First-principles data

Within HSE06, Na3Ba3AsSb2 (space group P-62m) is found to have a theoretical band gap of 1.26 eV.

Within r2SCAN+D3(BJ), a P_S center (next to 3 W) in S6 Se2 V1 W3 (space group No. 44) (1 in 12) is found to have a substitution energy of 2.04 eV.

a Cd3 Se2 Te1(100) slab (space group No. 44) (13.2 Å film) was studied in bond-order (force field), where its surface energy equals 0.67 J/m2.

Within r²SCAN, Br2 Cl4 Tl2 Zr1 (space group No. 12) is found to have a hole mass (harmonic mean over directions) of 1.572 m_e.